Relaxed structures from a DFT study of Co(CH3CH(CH3)NCHCNCH(CH3)CH3)(iPr-dad) adsorbed on Co/Si-terminated CoSi2(110)

They can include metastable forms and reference structures, such as a clean host or a free molecule. Learned potentials proposed many of the starting structures, and made any amorphous part.

A slab (C16Co41H31N4Si80), relaxed in rev-vdW-DF2 with the first 72 atoms held:
172
Lattice="13.1029 0 0 -4.3676 12.3535 0 0 0 27.5" pbc="T T F"
Co 0 0 6
Co 6.551 0 6
Si 2.184 0.772 6
Si 8.735 0.772 6
Si 0 2.316 6
Si 6.551 2.316 6
Co 2.184 3.088 6
Co 8.735 3.088 6
Si 4.368 3.861 6
Si 10.919 3.861 6
Si 2.184 5.405 6
Si 8.735 5.405 6
Co -2.184 6.177 6
Co 4.368 6.177 6
Si 0 6.949 6
Si 6.551 6.949 6
Si -2.184 8.493 6
Si 4.368 8.493 6
Co 0 9.265 6
Co 6.552 9.265 6
Si 2.184 10.037 6
Si 8.735 10.037 6
Si 0 11.581 6
Si 6.551 11.581 6
Co 3.276 0 7.891
Co 9.827 0 7.891
Si 5.46 0.772 7.891
Si 12.011 0.772 7.891
Si 3.276 2.316 7.891
Si 9.827 2.316 7.891
Co -1.092 3.088 7.891
Co 5.459 3.088 7.891
Si 1.092 3.861 7.891
Si 7.643 3.861 7.891
Si -1.092 5.405 7.891
Si 5.46 5.405 7.891
Co 1.092 6.177 7.891
Co 7.643 6.177 7.891
Si 3.276 6.949 7.891
Si 9.827 6.949 7.891
Si 1.092 8.493 7.891
Si 7.643 8.493 7.891
Co -3.276 9.265 7.891
Co 3.276 9.265 7.891
Si -1.092 10.037 7.891
Si 5.46 10.037 7.891
Si -3.276 11.581 7.891
Si 3.276 11.581 7.891
Co 0 0 9.783
Co 6.551 0 9.783
Si 2.184 0.772 9.783
Si 8.735 0.772 9.783
Si 0 2.316 9.783
Si 6.551 2.316 9.783
Co 2.184 3.088 9.783
Co 8.735 3.088 9.783
Si 4.368 3.861 9.783
Si 10.919 3.861 9.783
Si 2.184 5.405 9.783
Si 8.735 5.405 9.783
Co -2.184 6.177 9.783
Co 4.368 6.177 9.783
Si 0 6.949 9.783
Si 6.551 6.949 9.783
Si -2.184 8.493 9.783
Si 4.368 8.493 9.783
Co 0 9.265 9.783
Co 6.552 9.265 9.783
Si 2.184 10.037 9.783
Si 8.735 10.037 9.783
Si 0 11.581 9.783
Si 6.551 11.581 9.783
Co 3.305 0.023 11.635
Co 5.406 3.122 11.6
Co 11.972 3.099 11.614
Si 9.816 6.965 11.646
Co 5.497 12.327 11.597
Si 5.485 0.816 11.682
Si 12.037 0.79 11.685
Si 3.228 2.348 11.706
Si 9.808 2.273 11.671
Si 1.056 3.846 11.693
Si 7.599 3.789 11.675
Si -1.154 5.414 11.727
Si 5.388 5.406 11.735
Co 1.053 6.17 11.651
Si 3.232 6.899 11.694
Si 1.098 8.479 11.661
Si 7.648 8.504 11.716
Co 3.308 9.27 11.7
Si -1.057 10.075 11.672
Si 5.526 10.055 11.687
Si -3.252 11.622 11.682
Si 3.306 11.627 11.671
Co 7.671 6.109 11.774
Co -3.261 9.276 11.753
Si 4.455 8.437 13.342
Si 6.535 6.943 13.413
Si 2.247 0.773 13.532
Co 8.538 2.763 13.504
Si 10.812 3.783 13.516
Si 4.312 3.867 13.533
Co 0.105 9.322 13.493
Si 8.669 10.133 13.478
Si 2.186 10.248 13.489
Si 6.597 11.636 13.534
Co 0.041 0.064 13.552
Co 6.696 0.206 13.558
Si -0.13 2.401 13.588
Co 2.107 3.092 13.577
Si 2.051 5.401 13.576
Co 10.654 6.15 13.578
Si -0.078 6.941 13.574
Si -2.03 8.502 13.576
Si 0.096 11.671 13.551
Si 8.958 0.53 13.665
Si 6.278 2.471 13.651
Si 8.626 5.036 13.748
Co 4.289 6.218 13.792
Co 6.537 9.267 13.789
C 9.824 7.109 15.053
N -2.746 8.337 15.243
C 4.189 7.709 15.302
C 5.058 8.975 15.31
N 8.158 5.393 15.573
Co 6.872 6.903 15.555
H 4.541 9.885 15.636
N 4.868 6.534 15.707
H 3.167 7.884 15.651
N 6.384 8.753 15.733
H 9.784 3.046 15.906
C 8.817 6.592 15.949
H -1.569 10.76 15.869
H -3.319 10.928 16.102
H 6.457 11.545 16.098
H 7.405 3.552 16.186
H 3.678 3.883 16.236
H 5.435 4.058 16.389
H 2.177 5.95 16.393
C -2.411 10.459 16.511
C 8.114 4.291 16.596
H -0.383 8.576 16.587
C -2.524 8.945 16.575
H 7.996 9.613 16.697
C 9.472 3.617 16.792
C 4.477 4.335 16.844
C 4.301 5.844 16.92
C 6.915 9.547 16.882
H 10.253 4.362 17.017
H 8.944 6.758 17.028
C 6.367 10.963 17.026
C 2.841 6.173 17.244
H -1.347 7.22 17.224
C -1.268 8.317 17.191
H 9.71 8.677 17.201
H 5.311 10.969 17.341
H 2.691 7.219 17.55
H -2.232 10.862 17.52
H 9.411 2.914 17.637
H 6.732 5.444 17.847
H 4.909 6.229 17.764
H 6.946 11.486 17.802
H 4.424 3.897 17.853
C 7.605 4.788 17.95
H 2.526 5.537 18.084
H 7.123 7.764 18.137
H -1.116 8.694 18.214
C 6.673 8.766 18.178
H 5.591 8.651 18.359
H 8.388 5.333 18.5
H 7.314 3.924 18.565
H 7.105 9.305 19.036

A slab (C16Co41H31N4Si80, net moment 1.7 μB), relaxed in rev-vdW-DF2 with the first 72 atoms held:
172
Lattice="13.1029 0 0 -4.3676 12.3535 0 0 0 27.5" pbc="T T F"
Co 0 0 6
Co 6.551 0 6
Si 2.184 0.772 6
Si 8.735 0.772 6
Si 0 2.316 6
Si 6.551 2.316 6
Co 2.184 3.088 6
Co 8.735 3.088 6
Si 4.368 3.861 6
Si 10.919 3.861 6
Si 2.184 5.405 6
Si 8.735 5.405 6
Co -2.184 6.177 6
Co 4.368 6.177 6
Si 0 6.949 6
Si 6.551 6.949 6
Si -2.184 8.493 6
Si 4.368 8.493 6
Co 0 9.265 6
Co 6.552 9.265 6
Si 2.184 10.037 6
Si 8.735 10.037 6
Si 0 11.581 6
Si 6.551 11.581 6
Co 3.276 0 7.891
Co 9.827 0 7.891
Si 5.46 0.772 7.891
Si 12.011 0.772 7.891
Si 3.276 2.316 7.891
Si 9.827 2.316 7.891
Co -1.092 3.088 7.891
Co 5.459 3.088 7.891
Si 1.092 3.861 7.891
Si 7.643 3.861 7.891
Si -1.092 5.405 7.891
Si 5.46 5.405 7.891
Co 1.092 6.177 7.891
Co 7.643 6.177 7.891
Si 3.276 6.949 7.891
Si 9.827 6.949 7.891
Si 1.092 8.493 7.891
Si 7.643 8.493 7.891
Co -3.276 9.265 7.891
Co 3.276 9.265 7.891
Si -1.092 10.037 7.891
Si 5.46 10.037 7.891
Si -3.276 11.581 7.891
Si 3.276 11.581 7.891
Co 0 0 9.783
Co 6.551 0 9.783
Si 2.184 0.772 9.783
Si 8.735 0.772 9.783
Si 0 2.316 9.783
Si 6.551 2.316 9.783
Co 2.184 3.088 9.783
Co 8.735 3.088 9.783
Si 4.368 3.861 9.783
Si 10.919 3.861 9.783
Si 2.184 5.405 9.783
Si 8.735 5.405 9.783
Co -2.184 6.177 9.783
Co 4.368 6.177 9.783
Si 0 6.949 9.783
Si 6.551 6.949 9.783
Si -2.184 8.493 9.783
Si 4.368 8.493 9.783
Co 0 9.265 9.783
Co 6.552 9.265 9.783
Si 2.184 10.037 9.783
Si 8.735 10.037 9.783
Si 0 11.581 9.783
Si 6.551 11.581 9.783
Co 3.333 0 11.597
Co 9.855 0.008 11.614
Si 12.007 0.834 11.641
Co 5.39 3.071 11.589
Si -1.062 5.417 11.619
Co 1.126 6.164 11.646
Si 7.71 8.528 11.622
Si 5.479 10.092 11.632
Si 5.498 0.768 11.7
Si 3.22 2.307 11.69
Si 9.763 2.306 11.709
Co 11.927 3.138 11.652
Si 1.034 3.819 11.66
Si 7.578 3.801 11.72
Si 5.404 5.361 11.708
Co 7.642 6.132 11.731
Si 3.305 6.924 11.726
Si 9.813 6.935 11.695
Si 1.09 8.47 11.681
Si -1.064 10.047 11.707
Si -3.221 11.63 11.678
Si 3.306 11.6 11.694
Co 3.298 9.236 11.794
Co -3.245 9.277 11.751
Si 6.496 7.171 13.274
Co 10.896 5.963 13.437
Co 0.129 0.365 13.477
Si 2.124 5.228 13.483
Si -0.066 6.924 13.521
Co 0.04 9.258 13.527
Co 6.63 9.421 13.484
Si 2.137 10.195 13.507
Si 8.755 10.315 13.477
Co 6.672 0.132 13.587
Si 8.934 0.565 13.644
Si 2.407 0.675 13.578
Si 6.257 2.397 13.603
Co 8.517 2.806 13.582
Co 1.977 2.921 13.562
Si 4.252 3.731 13.587
Si -2.182 8.284 13.57
Si 4.504 8.521 13.631
Si 0.047 11.618 13.575
Si 6.703 11.748 13.589
Si -0.298 2.571 13.721
Si 10.667 3.679 13.678
Si 8.601 5.223 13.669
Co 4.323 6.034 13.682
C 6.579 6.594 15.07
N 4.189 7.398 15.144
H 2.12 7.525 15.141
C -3.323 10.086 15.14
H -2.415 10.711 15.072
N -3.041 8.63 15.189
N 7.67 5.729 15.257
Co 7.823 8.156 15.253
C 5.197 6.491 15.551
C 2.893 7.46 15.926
H 10.384 6.151 15.971
H -0.405 9.065 16.047
H 7.244 3.027 16.062
H -1.006 6.584 16.102
H 2.739 5.285 16.215
H 3.044 9.625 16.232
C 8.886 10.506 16.208
H 4.957 5.899 16.435
H 5.29 10.241 16.419
H 8.963 4.681 16.48
C -2 6.768 16.534
C -2.376 8.246 16.488
N 7.918 9.706 16.532
C 7.921 5.04 16.554
H 8.998 11.494 16.679
C 7.041 3.813 16.802
H 5.968 4.047 16.751
C 2.606 6.224 16.772
C 2.761 8.715 16.781
C -1.168 9.115 16.847
H -1.426 10.172 17.002
H 1.555 6.268 17.093
H 1.704 8.822 17.068
H 9.953 8.423 17.256
H 5.511 8.713 17.304
C 5.622 9.805 17.372
H 8.419 6.93 17.514
H -1.985 6.414 17.578
C 7.065 10.156 17.648
C 7.829 6.024 17.717
H 3.228 6.198 17.682
H 3.356 8.647 17.7
H 7.16 11.257 17.708
H 7.259 3.405 17.802
H -0.716 8.737 17.778
H 6.788 6.329 17.904
H 4.977 10.179 18.179
H 8.214 5.559 18.637
H 7.46 8.466 18.967
C 7.558 9.56 18.969
H 8.613 9.816 19.149
H 6.96 9.956 19.803

A slab (C16Co41H31N4Si80), relaxed in rev-vdW-DF2 with the first 72 atoms held:
172
Lattice="13.1029 0 0 -4.3676 12.3535 0 0 0 27.5" pbc="T T F"
Co 0 0 6
Co 6.551 0 6
Si 2.184 0.772 6
Si 8.735 0.772 6
Si 0 2.316 6
Si 6.551 2.316 6
Co 2.184 3.088 6
Co 8.735 3.088 6
Si 4.368 3.861 6
Si 10.919 3.861 6
Si 2.184 5.405 6
Si 8.735 5.405 6
Co -2.184 6.177 6
Co 4.368 6.177 6
Si 0 6.949 6
Si 6.551 6.949 6
Si -2.184 8.493 6
Si 4.368 8.493 6
Co 0 9.265 6
Co 6.552 9.265 6
Si 2.184 10.037 6
Si 8.735 10.037 6
Si 0 11.581 6
Si 6.551 11.581 6
Co 3.276 0 7.891
Co 9.827 0 7.891
Si 5.46 0.772 7.891
Si 12.011 0.772 7.891
Si 3.276 2.316 7.891
Si 9.827 2.316 7.891
Co -1.092 3.088 7.891
Co 5.459 3.088 7.891
Si 1.092 3.861 7.891
Si 7.643 3.861 7.891
Si -1.092 5.405 7.891
Si 5.46 5.405 7.891
Co 1.092 6.177 7.891
Co 7.643 6.177 7.891
Si 3.276 6.949 7.891
Si 9.827 6.949 7.891
Si 1.092 8.493 7.891
Si 7.643 8.493 7.891
Co -3.276 9.265 7.891
Co 3.276 9.265 7.891
Si -1.092 10.037 7.891
Si 5.46 10.037 7.891
Si -3.276 11.581 7.891
Si 3.276 11.581 7.891
Co 0 0 9.783
Co 6.551 0 9.783
Si 2.184 0.772 9.783
Si 8.735 0.772 9.783
Si 0 2.316 9.783
Si 6.551 2.316 9.783
Co 2.184 3.088 9.783
Co 8.735 3.088 9.783
Si 4.368 3.861 9.783
Si 10.919 3.861 9.783
Si 2.184 5.405 9.783
Si 8.735 5.405 9.783
Co -2.184 6.177 9.783
Co 4.368 6.177 9.783
Si 0 6.949 9.783
Si 6.551 6.949 9.783
Si -2.184 8.493 9.783
Si 4.368 8.493 9.783
Co 0 9.265 9.783
Co 6.552 9.265 9.783
Si 2.184 10.037 9.783
Si 8.735 10.037 9.783
Si 0 11.581 9.783
Si 6.551 11.581 9.783
Co 5.427 3.117 11.606
Co 7.68 6.132 11.613
Si 9.819 6.971 11.646
Co 3.242 9.322 11.598
Co 5.498 12.309 11.604
Co 3.267 0.007 11.661
Si 5.468 0.812 11.689
Si 9.809 2.252 11.697
Si 3.252 2.379 11.713
Si 1.109 3.848 11.73
Si 7.626 3.817 11.674
Si -1.084 5.377 11.681
Si 5.488 5.432 11.658
Si 3.308 7.031 11.667
Si 7.612 8.432 11.666
Si 1.081 8.524 11.692
Co 9.788 9.312 11.661
Si -1.112 10.05 11.674
Si 5.443 9.991 11.664
Si 3.273 11.636 11.698
Si 12.041 0.719 11.769
Co 12.016 3.042 11.766
Co 1.143 6.164 11.771
Si -3.331 11.621 11.756
Si -0.148 7.035 13.417
Si 2.324 0.782 13.499
Co 8.561 2.876 13.529
Si 10.747 3.816 13.526
Si 4.446 4.011 13.538
Co 10.826 6.151 13.471
Co 4.555 6.415 13.508
Si -2.184 8.478 13.519
Co 6.417 9.033 13.544
Co -0.02 9.341 13.529
Si 8.565 9.958 13.477
Si 2.187 10.142 13.545
Si 6.432 11.395 13.529
Co 6.627 0.188 13.577
Si 8.894 0.583 13.598
Si 8.662 5.236 13.584
Si 2.395 5.551 13.602
Si 4.145 8.683 13.611
Si 0.097 11.65 13.57
Si 0.004 2.453 13.698
Si 6.303 2.478 13.656
Co 2.214 3.185 13.684
Si 6.818 6.772 13.664
Co 8.619 12.254 13.777
N 11.746 3.131 15.061
Co 1.189 1.322 15.216
C 2.269 4.008 15.395
N 2.173 5.353 15.422
H -0.167 4.769 15.637
H 10.726 5.828 15.627
C 11.073 2.026 15.69
N 12.828 0.208 15.793
H 1.866 8.094 15.802
H -3.34 9.874 15.831
C 11.573 0.805 16.008
H 10.028 2.209 15.959
H -2.322 11.306 15.99
C -0.974 4.189 16.108
H 4.255 7.117 16.131
H 7.244 10.074 16.234
H 10.839 0.164 16.502
H 4.72 0.769 16.509
C 2.634 3.238 16.547
C 10.977 5.132 16.451
H 0.478 7.222 16.491
C -3.092 10.71 16.503
N 2.322 1.961 16.597
C 1.549 7.434 16.624
H 10.06 4.583 16.719
C 2.373 6.154 16.652
C 8.765 11.519 16.846
H 4.461 5.516 16.87
C 3.859 6.436 16.9
H 0.173 2.687 17.22
C 7.619 10.545 17.157
H -1.831 5.753 17.313
C -0.481 3.545 17.403
H 3.211 3.693 17.363
H -2.663 10.276 17.42
C 4.452 1.111 17.52
H 1.993 5.52 17.473
H 2.544 0.146 17.569
H 1.682 7.983 17.569
C 2.932 1.163 17.69
H 4.909 2.101 17.676
H 6.775 11.005 17.688
H 8.011 9.744 17.802
H -4.133 12.109 17.763
H 3.993 6.915 17.883
H 11.775 3.206 18.016
H 0.079 4.296 17.982
H 4.888 0.412 18.251
C 2.506 1.661 19.074
H 1.41 1.704 19.16
H 2.909 2.662 19.29
H 2.885 0.975 19.845

A slab (C16Co41H31N4Si80), relaxed in rev-vdW-DF2 with the first 72 atoms held:
172
Lattice="13.1029 0 0 -4.3676 12.3535 0 0 0 27.5" pbc="T T F"
Co 0 0 6
Co 6.551 0 6
Si 2.184 0.772 6
Si 8.735 0.772 6
Si 0 2.316 6
Si 6.551 2.316 6
Co 2.184 3.088 6
Co 8.735 3.088 6
Si 4.368 3.861 6
Si 10.919 3.861 6
Si 2.184 5.405 6
Si 8.735 5.405 6
Co -2.184 6.177 6
Co 4.368 6.177 6
Si 0 6.949 6
Si 6.551 6.949 6
Si -2.184 8.493 6
Si 4.368 8.493 6
Co 0 9.265 6
Co 6.552 9.265 6
Si 2.184 10.037 6
Si 8.735 10.037 6
Si 0 11.581 6
Si 6.551 11.581 6
Co 3.276 0 7.891
Co 9.827 0 7.891
Si 5.46 0.772 7.891
Si 12.011 0.772 7.891
Si 3.276 2.316 7.891
Si 9.827 2.316 7.891
Co -1.092 3.088 7.891
Co 5.459 3.088 7.891
Si 1.092 3.861 7.891
Si 7.643 3.861 7.891
Si -1.092 5.405 7.891
Si 5.46 5.405 7.891
Co 1.092 6.177 7.891
Co 7.643 6.177 7.891
Si 3.276 6.949 7.891
Si 9.827 6.949 7.891
Si 1.092 8.493 7.891
Si 7.643 8.493 7.891
Co -3.276 9.265 7.891
Co 3.276 9.265 7.891
Si -1.092 10.037 7.891
Si 5.46 10.037 7.891
Si -3.276 11.581 7.891
Si 3.276 11.581 7.891
Co 0 0 9.783
Co 6.551 0 9.783
Si 2.184 0.772 9.783
Si 8.735 0.772 9.783
Si 0 2.316 9.783
Si 6.551 2.316 9.783
Co 2.184 3.088 9.783
Co 8.735 3.088 9.783
Si 4.368 3.861 9.783
Si 10.919 3.861 9.783
Si 2.184 5.405 9.783
Si 8.735 5.405 9.783
Co -2.184 6.177 9.783
Co 4.368 6.177 9.783
Si 0 6.949 9.783
Si 6.551 6.949 9.783
Si -2.184 8.493 9.783
Si 4.368 8.493 9.783
Co 0 9.265 9.783
Co 6.552 9.265 9.783
Si 2.184 10.037 9.783
Si 8.735 10.037 9.783
Si 0 11.581 9.783
Si 6.551 11.581 9.783
Co 3.322 0.01 11.604
Co 5.404 3.08 11.591
Co 11.95 3.103 11.611
Si 3.217 6.934 11.646
Si 9.816 6.99 11.637
Si 1.107 8.47 11.645
Co 5.507 12.294 11.598
Si 5.496 0.79 11.691
Si 12.035 0.8 11.676
Si 3.214 2.314 11.703
Si 9.787 2.263 11.687
Si 1.038 3.83 11.697
Si 7.587 3.799 11.682
Si -1.176 5.417 11.733
Si 5.429 5.371 11.656
Co 1.036 6.155 11.665
Si 7.666 8.506 11.704
Co -3.233 9.299 11.745
Si -1.032 10.073 11.675
Si -3.233 11.648 11.68
Si 3.313 11.634 11.675
Co 7.67 6.133 11.794
Co 3.311 9.285 11.758
Si 5.546 9.993 11.781
Si 6.408 6.946 13.427
Co 8.526 2.805 13.534
Si 4.224 3.799 13.499
Si 10.764 3.834 13.511
Co 4.259 6.121 13.464
Si -0.103 6.948 13.548
Co 0.136 9.307 13.493
Si 8.771 10.235 13.477
Si 2.184 10.28 13.489
Si 6.655 11.661 13.523
Co 0.111 0.194 13.561
Co 6.702 0.221 13.575
Si 8.963 0.558 13.625
Si 2.377 0.673 13.581
Co 2.003 2.948 13.59
Si 2.082 5.309 13.578
Co 10.626 6.191 13.579
Si 4.392 8.435 13.576
Si -2.017 8.538 13.577
Si 0.093 11.674 13.561
Si -0.279 2.49 13.657
Si 6.26 2.48 13.657
Co 6.725 9.298 13.741
Si 8.562 5.105 13.753
C 9.815 7.192 15.03
N -2.705 8.394 15.247
C 4.711 9.005 15.505
N 8.043 5.58 15.555
Co 6.787 7.193 15.561
N 6.18 9.055 15.595
H 4.211 9.974 15.651
H 9.313 2.991 15.763
C 8.74 6.76 15.886
H -2.909 11.092 15.902
H -1.21 10.585 16.03
H 5.839 11.77 16.037
H 7.113 3.875 16.31
H 5.261 4.326 16.273
H 3.493 4.371 16.285
C 4.171 7.929 16.314
H 7.754 10.116 16.418
C -2.204 10.49 16.495
C 7.963 4.507 16.608
N 4.933 6.912 16.586
H 3.117 7.974 16.614
C -2.626 9.035 16.576
C 9.213 3.629 16.658
H 10.128 4.238 16.745
C 6.722 9.882 16.73
C 4.388 4.497 16.912
H 8.829 6.981 16.957
H -0.637 8.284 17.01
H 9.468 8.986 17.023
C 5.986 11.201 16.965
H 2.245 6.193 17.39
C -1.649 8.229 17.443
H 5.003 11.04 17.436
H 9.152 2.959 17.531
C 4.41 5.89 17.532
H -1.935 7.168 17.496
H -2.152 10.917 17.508
H 6.584 11.826 17.646
H 4.366 3.726 17.698
C 7.713 5.083 18.002
H 7.003 5.918 17.982
H 7.325 8.168 17.968
C 3.046 6.202 18.147
C 6.776 9.115 18.059
H 5.14 5.886 18.359
H 5.765 8.89 18.431
H 8.649 5.437 18.461
H -1.618 8.639 18.463
H 7.305 4.294 18.65
H 3.027 7.168 18.675
H 7.284 9.735 18.816
H 2.813 5.415 18.878

A slab (C16Co41H31N4Si80), relaxed in rev-vdW-DF2 with the first 72 atoms held:
172
Lattice="13.1029 0 0 -4.3676 12.3535 0 0 0 27.5" pbc="T T F"
Co 0 0 6
Co 6.551 0 6
Si 2.184 0.772 6
Si 8.735 0.772 6
Si 0 2.316 6
Si 6.551 2.316 6
Co 2.184 3.088 6
Co 8.735 3.088 6
Si 4.368 3.861 6
Si 10.919 3.861 6
Si 2.184 5.405 6
Si 8.735 5.405 6
Co -2.184 6.177 6
Co 4.368 6.177 6
Si 0 6.949 6
Si 6.551 6.949 6
Si -2.184 8.493 6
Si 4.368 8.493 6
Co 0 9.265 6
Co 6.552 9.265 6
Si 2.184 10.037 6
Si 8.735 10.037 6
Si 0 11.581 6
Si 6.551 11.581 6
Co 3.276 0 7.891
Co 9.827 0 7.891
Si 5.46 0.772 7.891
Si 12.011 0.772 7.891
Si 3.276 2.316 7.891
Si 9.827 2.316 7.891
Co -1.092 3.088 7.891
Co 5.459 3.088 7.891
Si 1.092 3.861 7.891
Si 7.643 3.861 7.891
Si -1.092 5.405 7.891
Si 5.46 5.405 7.891
Co 1.092 6.177 7.891
Co 7.643 6.177 7.891
Si 3.276 6.949 7.891
Si 9.827 6.949 7.891
Si 1.092 8.493 7.891
Si 7.643 8.493 7.891
Co -3.276 9.265 7.891
Co 3.276 9.265 7.891
Si -1.092 10.037 7.891
Si 5.46 10.037 7.891
Si -3.276 11.581 7.891
Si 3.276 11.581 7.891
Co 0 0 9.783
Co 6.551 0 9.783
Si 2.184 0.772 9.783
Si 8.735 0.772 9.783
Si 0 2.316 9.783
Si 6.551 2.316 9.783
Co 2.184 3.088 9.783
Co 8.735 3.088 9.783
Si 4.368 3.861 9.783
Si 10.919 3.861 9.783
Si 2.184 5.405 9.783
Si 8.735 5.405 9.783
Co -2.184 6.177 9.783
Co 4.368 6.177 9.783
Si 0 6.949 9.783
Si 6.551 6.949 9.783
Si -2.184 8.493 9.783
Si 4.368 8.493 9.783
Co 0 9.265 9.783
Co 6.552 9.265 9.783
Si 2.184 10.037 9.783
Si 8.735 10.037 9.783
Si 0 11.581 9.783
Si 6.551 11.581 9.783
Co 3.232 0.054 11.603
Co -1.06 3.079 11.637
Co 5.483 3.053 11.611
Co 1.075 6.217 11.617
Co 7.625 6.188 11.622
Co 3.302 9.213 11.603
Si 5.432 0.743 11.672
Si 12.046 0.779 11.725
Si 9.842 2.343 11.686
Si 3.277 2.366 11.697
Si 1.132 3.913 11.679
Si 7.647 3.86 11.679
Si -1.082 5.406 11.667
Si 5.442 5.363 11.683
Si 3.284 6.9 11.699
Si 9.823 6.941 11.696
Si 1.113 8.522 11.67
Si 7.625 8.489 11.738
Si 5.444 9.951 11.688
Si -1.052 10.108 11.69
Si 3.235 11.52 11.686
Si -3.292 11.635 11.749
Co 9.764 0.023 11.775
Co -3.217 9.269 11.768
Si 6.535 11.456 13.322
Si 6.498 2.197 13.543
Si 0.104 2.455 13.5
Co 8.696 3.049 13.5
Si 8.782 5.397 13.539
Co -2.107 6.206 13.489
Si 6.523 6.848 13.516
Si 4.329 8.371 13.544
Co 0.222 9.507 13.522
Si 8.707 9.992 13.49
Co 1.992 12.113 13.518
Si 2.217 0.89 13.553
Co 2.275 3.248 13.577
Si 4.547 3.706 13.621
Si 10.883 3.876 13.552
Si 2.039 5.559 13.611
Co 4.316 6.025 13.573
Si 0.094 7.076 13.579
Si -1.908 8.561 13.602
Si -0.258 11.741 13.632
Co 0.047 0.111 13.72
Si 8.502 0.707 13.735
Co 6.481 9.2 13.726
Si 2.466 9.881 13.663
H 10.907 1.214 14.536
C 9.168 9.204 15.15
Co 7.423 11.001 15.24
N -2.632 8.919 15.283
C 11.123 0.575 15.408
N 8.782 0.44 15.594
N 12.483 0.34 15.655
H 6.717 0.426 15.725
N 6.829 9.235 15.71
H 5.357 6.893 16.007
H 0.066 8.68 16.052
C 8.151 9.168 16.131
C 9.976 0.346 16.201
H -1.474 6.532 16.191
H 4.863 9.301 16.329
H 2.04 0.388 16.401
C 7.562 0.425 16.445
H 0.782 2.613 16.415
H 7.537 2.59 16.631
C -2.048 8.594 16.608
H -0.621 10.24 16.573
H 3.109 10.618 16.638
C 5.804 8.908 16.745
H 9.954 6.714 16.765
C -0.636 9.155 16.758
C -2.121 7.091 16.887
C 5.675 7.396 16.932
C -0.031 0.672 16.974
H -0.91 2.673 16.97
H -3.131 11.265 16.986
C 0.065 2.191 17.136
C -3.046 12.35 17.137
H 6.636 6.959 17.247
H 8.353 8.934 17.18
H 10.014 0.141 17.274
C 7.474 1.703 17.278
H -2.683 9.114 17.346
C 3.063 11.51 17.281
H 4.924 7.183 17.708
H 12.383 0.279 17.75
H 6.517 1.735 17.821
H -0.27 8.963 17.779
H 2.088 11.513 17.791
H -1.784 6.879 17.914
H 8.29 1.752 18.018
H 6.372 10.621 17.987
H 1.716 0.185 18.146
C 6.074 9.57 18.102
H 3.843 11.44 18.054
H 0.409 2.435 18.152
H 6.861 9.047 18.666
H 5.159 9.527 18.71
